{"compound": "beta-Si3N4", "space_group": "P6_3/m, no. 176", "system": "defect pair of a B dopant on a Si site and H at an interstitial site (B_Si–H_i), charge -1, spin 1/2, about C1 symmetry, nucleus: N with 1 B at 1.62 Å and 2 Si at 1.73 Å, 2.35 Å from the atom with the most spin", "method": "r2SCAN on HSE06 geometries", "remark": "this charge is never the stable one", "quadrupole coupling eQVzz/h of ¹⁴N [MHz]": -2.32, "net spin on the atom (in its Voronoi cell) [electrons]": 0.074}
{"compound": "monoclinic HfO2", "system": "Cu at an interstitial site (Cu_i), charge +2, spin 1/2, about Ci symmetry, nucleus: Cu with 4 O at 1.90 to 1.91 Å and 2 Hf at 2.55 Å, part of the defect and with the most spin", "method": "PBEsol on HSE06 geometries", "net spin on the atom (in its Voronoi cell) [electrons]": 0.510}
{"compound": "reaction Ru(chd)(CO)3* → Ru(CO)3* + chd* on Ru(10-11)", "system": "chd: 1,3-cyclohexadiene", "method": "harmonic transition-state theory on RPBE//rev-vdW-DF2", "remark": "the saddle has no imaginary mode on a rigid slab; the barrier may be too low, as DFT didn't follow the whole path; an earlier saddle may be higher", "log10 of the forward rate constant in s⁻¹ (200 °C)": 10.9, "log10 of the forward rate constant in s⁻¹ (300 °C)": 11.2, "log10 of the forward rate constant in s⁻¹ (400 °C)": 11.4, "log10 of the reaction probability per collision from the gas (300 °C)": 0.0}
{"compound": "Ag at the Σ27 (115)[1-10] symmetric tilt grain boundary in fcc Cu", "system": "substituted for Cu, areal solute concentration 3.01 atoms/nm²", "method": "DFT (r2SCAN)", "remark": "may depend on the cell's size", "shortest Ag-Ag distance [Å]": 2.53, "shortest Ag-Cu distance [Å]": 2.65, "Bader charge of the Ag solute [e]": -0.06, "expansion normal to the boundary, relative to the clean one [Å]": 0.13}
{"compound": "SiH2Cl2 adsorbed on the Ni/Si-terminated NiSi(111) surface", "method": "detailed balance with unit sticking on optB88-vdW//rev-vdW-DF2", "remark": "the same calculation in rev-vdW-DF2 missed its lab check on binding energies", "log10 of the desorption rate constant in s⁻¹ (200 °C)": 11.0, "log10 of the desorption rate constant in s⁻¹ (300 °C)": 11.7, "log10 of the desorption rate constant in s⁻¹ (400 °C)": 12.2}
{"compound": "SiN(C(CH3)(NCH3))(CH3) adsorbed on Si-terminated MnP-type RhSi(011) (axes b < a < c)", "method": "rev-vdW-DF2", "net Bader charge on the adsorbate [e]": 0.15, "work function change on adsorption (one adsorbate per 1.58 nm²) [eV]": -1.36, "highest harmonic wavenumber of the adsorbate [cm-1]": 3077}
{"compound": "perovskite modification of NaTaO3", "system": "(001) film at +3% biaxial strain, space group Cc, pseudocubic axes a ≤ b", "method": "DFT (PBEsol)", "remark": "the same calculation in PBEsol on the r2SCAN+rVV10 structure missed its lab check", "optical permittivity along a": 4.85, "optical permittivity along b": 4.85, "optical permittivity along c": 5.02}
{"compound": "gas-phase oxidative addition of CH3CH2I to PtCl2(CO) to form Pt(C2H5)Cl2I(CO)", "method": "ωB97X-D3(BJ)", "reaction entropy at 298 K and 1 bar [J/(mol K)]": -174.5, "zero-point contribution to the reaction enthalpy [kJ/mol]": 4.4}
{"compound": "diamond cubic Si", "space_group": "Fd-3m", "system": "vacancy of Si, net spin 1 μB at charge +1 and 0 μB at charge 0", "method": "hybrid DFT (HSE06)", "remark": "the spin is unsure; a lower electronic state was found; may be wrong, to judge by measurements; such energies were too low in their lab check", "vertical emission energy if radiative (electron capture at charge +1) [eV]": 0.40, "vertical photoionization energy (hole release from charge +1) [eV]": 0.74}
{"compound": "splitting of Al(CH3)Br* into co-products AlBr* and CH3* on the (321) face of molybdenum", "method": "optB88-vdW//rev-vdW-DF2", "remark": "the same calculation in rev-vdW-DF2 missed its lab check; further bonds break past the saddle", "activation barrier from the adsorbed reactant [eV]": 0.06}
{"compound": "gas-phase dissociative ionization e⁻ + SnMe2I2 → SnMeI2⁺ + CH3 + 2 e⁻", "method": "PBE0-D3(BJ)//ωB97X-D3(BJ)", "remark": "not checked against measurements", "thermochemical threshold energy at 0 K [eV]": 9.94}
{"compound": "alpha-Al2O3", "space_group": "R-3c, no. 167", "system": "defect pair of H at an interstitial site and an O self-interstitial (H_i–O_i), charge -1, C1 symmetry, atom: the defect's O, with 4 Al and 3 O as neighbours", "method": "DFT (r2SCAN)", "single-atom (Einstein) wavenumber (stiffest axis, with all other atoms held) [cm-1]": 816, "single-atom (Einstein) wavenumber (middle axis, with all other atoms held) [cm-1]": 606, "single-atom (Einstein) wavenumber (softest axis, with all other atoms held) [cm-1]": 551}
{"compound": "sixth intermediate in the aqueous cleavage of the Si-N bond of Si(NH2)2(OH)-N(SiH3)2 (a cluster model of silicon nitride) by water (helped by H3PO4)", "system": "3 further explicit waters, etchant at 1 mol/L, associative path; at this point: adduct", "method": "B3LYP-D4/C-PCM", "Si-N distance (bond to the leaving group) [Å]": 1.802}
{"compound": "monoclinic P21/c Hf0.5Zr0.5O2 with 6.25% cation-site B doping and 1.56% of O sites vacant for charge compensation", "system": "fully relaxed, single Hf15Zr15B2O63 SQS", "method": "r2SCAN+rVV10", "density [g/cm³]": 7.602, "effective polar phonon frequency [cm-1]": 356}
{"compound": "gaseous BCl2(PH3)⁻", "system": "singlet, anion of: dichloro(phosphine)boron", "method": "ωB97X-D3(BJ)", "zero-point energy [eV]": 0.839, "lowest harmonic wavenumber [cm-1]": 147, "highest harmonic wavenumber [cm-1]": 2149}
{"compound": "the gas-phase ion-pair formation e⁻ + SiMe3(NEtMe) → SiMe2(NEtMe)⁺ + CH3⁻ + e⁻", "method": "B2GP-PLYP-D3(BJ)//ωB97X-D3(BJ)", "remark": "not checked against measurements", "thermochemical threshold energy at 0 K [eV]": 9.12}
{"compound": "TiSi2(131) surface step SiHF3(ad) → SiF3(ad) + H(ad) (Strukturbericht C54, Si/Ti-terminated, cell edges a < b < c)", "method": "harmonic transition-state theory on rev-vdW-DF2", "remark": "this method missed its lab check on barriers; no saddle, as the path falls straight to the products", "log10 of the forward rate constant in s⁻¹ (200 °C)": 12.2, "log10 of the forward rate constant in s⁻¹ (300 °C)": 12.3, "log10 of the forward rate constant in s⁻¹ (400 °C)": 12.3, "log10 of the backward rate constant in s⁻¹ (300 °C, per site at unit coverages)": 10.6, "log10 of the reaction probability per collision from the gas (300 °C)": 0.0}
{"compound": "AlN(0001) with a 3:4 ratio of adsorbed F to top-layer Al", "system": "surface Al atom (bonded to F and 3 N; 1.7 Å below the surface's top heavy atom; one of 3 alike)", "method": "r2SCAN on r2SCAN+rVV10 geometries", "remark": "the slab has an unscreened polarization field", "Bader charge of Al (ground state) [e]": 2.43, "Bader charge of Al (with the core hole, counting its charge) [e]": 2.75}
{"compound": "one V atom on a substrate-free InSe single layer with an isolated Se vacancy in the uppermost Se plane", "system": "at the lowest-energy site", "method": "r2SCAN+rVV10", "height above the sheet's mid-plane [Å]": -0.10, "Bader charge of V [e]": 0.66, "Hirshfeld moment of V [μB]": 2.62, "net spin moment [μB]": 3, "shortest V-Se distance [Å]": 2.64, "shortest V-In distance [Å]": 2.66}
{"compound": "4H-SiC", "space_group": "P6_3mc, no. 186", "system": "Pd dopant on a Si site (Pd_Si), at the h site of Si, total magnetic moment 3 μ_B for q = -1 and 2 μ_B for q = -2", "method": "hybrid DFT (HSE06)", "remark": "such values missed their lab check", "emission width at 0 K (hole capture at charge -2) [eV]": 0.34}
{"compound": "Hf-substituted wurtzite GaN (cation-site fraction 12.5%) with compensating cation vacancies (cation-site fraction 4.17%)", "system": "fully relaxed, single Ga40Hf6N48 SQS", "method": "r2SCAN+rVV10", "density [g/cm³]": 6.705, "effective polar phonon frequency (perpendicular to c) [cm-1]": 541, "effective polar phonon frequency (along c) [cm-1]": 401}
{"compound": "α-cristobalite SiO2(101) surface with 4.9 single silanols/nm²", "system": "etch step (*O)3Si(NH2) + HF(g) → (*O)2SiF(NH2) + *OH (HF breaking the Si-O back bond), 1.63 nm² supercell", "method": "r2SCAN+rVV10", "remark": "charges from the smooth valence density", "total Bader charge of the atoms that came from the gas (at the transition state) [e]": -0.11, "total Bader charge of the atoms that came from the gas (with the products adsorbed) [e]": -0.15}
{"compound": "first intermediate in the aqueous cleavage of the Si-N bond of Si(NH2)2F-NHSiH3 (a cluster model of silicon nitride) by NH2OH (by its O)", "system": "3 further explicit waters, etchant at 1 mol/L, associative path; at this point: adduct", "method": "ωB97M-V/SMD//B3LYP-D4", "Si-N Wiberg bond order (bond to the leaving group)": 0.75, "intrinsic atomic orbital charge on the central Si [e]": 1.79, "intrinsic atomic orbital charge on the leaving N [e]": -1.19, "Si-O Wiberg bond order (new bond)": 0.38}
{"compound": "H2S on hydroxylated bixbyite In2O3(111) with 3.4 bridging OH per nm²", "system": "undissociated, 0.56 molecules/nm²", "method": "r2SCAN+rVV10", "remark": "at best metastable, as a reacted form is lower in r2SCAN+rVV10", "shortest hydrogen bond (S-H···O, from the adsorbate's H to the acceptor) [Å]": 1.78, "largest change in S-H bond length on adsorption [Å]": 0.049}
{"compound": "amorphous phase of In-Ga-Zn-O with 3:1:2 cation stoichiometry", "system": "O atom (bonded to 3 In and 1 Zn at 2.02 to 2.28 Å), defect-free, melt-quenched sample 6", "method": "LAK on r2SCAN geometries", "remark": "such values missed their lab check; a learned potential made the glass", "quadrupole coupling C_Q of ¹⁷O [MHz]": -1.85}
{"compound": "anatase TiO2", "system": "migration of the Co interstitial, path: the lowest for long-range travel, charge +3", "method": "DFT (r2SCAN)", "remark": "a rival form or path lies close; the supercell may bias an open shell's anisotropy; not checked against measurements", "lowest principal value of the saddle's elastic dipole less the ground state's orientation average (positive if it expands the crystal) [eV]": -1.5, "middle principal value of the saddle's elastic dipole less the ground state's orientation average (positive if it expands the crystal) [eV]": 1.7, "highest principal value of the saddle's elastic dipole less the ground state's orientation average (positive if it expands the crystal) [eV]": 4.8}
{"compound": "the gas-phase ion-pair formation e⁻ + AlMe3(CO) → AlMe3⁻ + CO⁺ + e⁻", "method": "CCSD(T)//ωB97X-D3(BJ)", "remark": "not checked against measurements", "thermochemical threshold energy at 0 K [eV]": 14.31}
{"compound": "[Ti(OH)4(H2O)]− in water", "system": "trigonal bipyramidal, doublet", "method": "B3LYP-D4/C-PCM with no outer waters", "O-H bond length of the most positive H [Å]": 0.970, "zero-point energy [kJ/mol]": 192.3, "coordination number of Ti": 5}
{"compound": "gas-phase dissociative ionization e⁻ + GeCl2(NMe2) → GeCl(NMe2) + Cl⁺ + 2 e⁻", "method": "ωB97M-V//ωB97X-D3(BJ)", "remark": "not checked against measurements", "thermochemical threshold energy at 0 K [eV]": 14.93}
{"compound": "Ag", "space_group": "Fm-3m, no. 225", "system": "Cd_Ag at the ISF on the (111) plane", "method": "r2SCAN (VASP)", "remark": "not checked against measurements", "segregation energy (on the site nearest the fault plane, negative if bound) [eV]": -0.011}
{"compound": "antipolar orthorhombic (Pbca) HfO2 doped with 3.12 cat.% Sr, charge-compensated by oxygen vacancies on 1.56% of the O sites", "system": "ε_xx = ε_yy = -3% referred to the polar phase's (001) plane, this phase's own lowest-energy orientation, one SQS realization, Hf31SrO63", "method": "DFT (r2SCAN)", "remark": "not checked against measurements", "energy relative to the polar Pca21 film [meV per formula unit]": -88.2}
{"compound": "gas-phase dissociative electron attachment e⁻ + MoMeCl → MoMe⁻ + Cl", "method": "ωB97M-V//ωB97X-D3(BJ)", "remark": "not checked against measurements", "thermochemical threshold energy at 0 K [eV]": 3.52}